Simulation summary

A sheet of monoclinic InGa₃Se₃S in Pm (1L) was studied in r²SCAN+D4+SOC, where its calculated direct band gap equals 2.327 eV.
Within PBEsol, a neutral vacancy on the Ir sublattice in tetragonal ZrTiFe₂Ir₂Al₂ in P4̄m2 (cell size N_atoms = 32) is found to have a calculated HOMO-LUMO gap of 0.000 eV.
Substitutional Bi on the Se site (next to 2 Ti and 1 Zr) in monoclinic ZrTiSe₄ in P2/m (25% Bi-doped) was studied in HSE06+D3(BJ), where its density of electronic states g(E) within roughly 0.4 eV on either side of the Fermi level equals 0.384 states/eV per atom.
Within PBEsol, triclinic Zr₂IrP in P1̄ is found to have a density of electronic states g(E) within roughly 0.4 eV on either side of the Fermi level of 0.705 states/eV per atom.
A neutral Li-on-Sb antisite defect in cubic NaLi₂Sb in Fm3̄m (cell size N_atoms = 32) was studied in optB86b-vdW (remark: doubtful: the moment doesn't fit the electron count, so bands are partly filled on this k-mesh), where its total spin moment per cell equals 0.817 Bohr magnetons and its largest local spin magnetic moment μ_spin equals 0.044 Bohr magnetons.
orthorhombic CaMgTi₂O₆ in Pmn2₁ was studied in rigid-ion Morse (force field), where its mean atomic volume equals 11 Å^3/atom.
the monoclinic BaI₂O₆(110) surface in C2/c (slab thickness = 12.3 Å) was studied in r2SCAN, where its conduction band minimum below the vacuum level equals 2.5 eV.
Within PBEsol, monoclinic InGa₄AsSb₄ in Cm (remark: without LO-TO splitting) is found to have an ω_max(Γ) of 240 cm-1.
Within r2SCAN, V substituting for Nb (site 1 of 3) in Nb3MoAl2C2 in P3m1 (1 in 12) is found to have a length of lattice vector a of 3.078 Å, a c of 13.71 Å, an average nearest-neighbor distance at the 3-coordinate dopant site of 2.060 Å and a relative change in volume per atom of -1.126 %.
Within HSE06, a neutral C self-interstitial in orthorhombic Si₃C₂Ge in Pmn2₁ (cell size N_atoms = 24) is found to have a density of electronic states g(E) within roughly 0.4 eV on either side of the Fermi level of 0.099 states/eV per atom.
the rhombohedral LuBiO₂(112̄0) surface in R3̄m (slab thickness = 6.8 Å) was studied in HSEsol (remark: doubtful: this k-mesh is coarse for a metal), where its conduction band minimum below the vacuum level equals 2.6 eV.
Ag2PdSn in P-6m2 was studied in r2SCAN, where its density of electronic states g(E) within roughly 0.2 eV on either side of the Fermi level equals 0.454 states/eV per atom and its mean Fermi velocity ⟨vF⟩ equals 7.460 10⁵ m/s.
The (0001) surface of SnGe in P63/mmc (7.1 Å film, hydrogen-capped) was studied in PBEsol, where its VBM depth below vacuum equals 4.6 eV.
Within r2SCAN, monoclinic CdHgMg₂SSe₃ in Cm is found to have an electron effective mass of 0.14 m_e.
the tetragonal HfAg(001) surface in P4/nmm (slab thickness = 13.1 Å) was studied in r²SCAN+SOC, where its density of electronic states g(E) within roughly 0.2 eV on either side of the Fermi level equals 0.848 states/eV per atom.
Au substituting for Pt (12-fold site) in Pt5Sn2 in P4/mmm (1 in 20) was studied in r2SCAN, where its substitutional energy equals 0.6 eV.